{"compound": "TaAu2", "space_group": "I4/mmm", "method": "r²SCAN", "shear modulus [GPa]": 55, "Young's modulus [GPa]": 149}
{"compound": "Ag2Y7CaGeSi6As3", "space_group": "No. 8", "method": "r²SCAN", "volume [Å³/atom]": 22}
{"compound": "Sr4Sb2Te", "space_group": "No. 122", "system": "(100) surface", "method": "r2SCAN+rVV10", "surface energy [J/m2]": 0.7}
{"compound": "potassium dimolybdate", "space_group": "No. 2", "method": "r²SCAN", "formation energy [eV/atom]": -2.2}